{"formula": "SrIr4In6", "sg": "I-42m", "case": "(001) surface, 15.0 Å film", "xc": "optB88-vdW", "remark": "doubtful: it includes the strain energy of another functional's geometry", "surface energy [J/m²]": 1.43}
{"formula": "Au5CuSn6(10-10)", "sg": "P-31m", "case": "film thickness 6.4 Å", "xc": "hybrid DFT (HSE06)", "remark": "doubtful: it includes the strain energy of another functional's geometry", "surface energy [J/m²]": 0.72}
{"formula": "Ru7Co", "sg": "P-6m2", "case": "(11-20) surface, 4.0 Å film", "xc": "DFT (LDA)", "remark": "doubtful: it includes the strain energy of another functional's geometry", "surface energy [J/m²]": 3.87}
{"formula": "Y6RuSb2", "sg": "P-62m", "case": "(10-10) surface, 21.1 Å film", "xc": "PET-MAD-S 1.6 (machine-learned potential)", "surface energy [J/m²]": 0.93}
{"formula": "YbPtGe(0 0 1)", "sg": "Pnma", "case": "film thickness 3.7 Å", "xc": "TM", "remark": "doubtful: it includes the strain energy of another functional's geometry", "surface energy [J/m²]": 1.41}
{"formula": "PdZn5(0 1 0)", "sg": "Cmmm", "case": "film thickness 17.3 Å", "xc": "hybrid DFT (HSE06)", "remark": "doubtful: it includes the strain energy of another functional's geometry", "surface energy [J/m²]": 1.12}
{"formula": "CuCd2GaS4(0 1 0)", "sg": "Cm", "case": "film thickness 3.9 Å", "xc": "DFT-PBEsol", "surface energy [J/m²]": 0.32}
{"formula": "Lu5Ir2(0 0 1)", "sg": "C2/c", "case": "film thickness 10.4 Å", "xc": "HISS", "remark": "doubtful: it includes the strain energy of another functional's geometry", "surface energy [J/m²]": 1.35}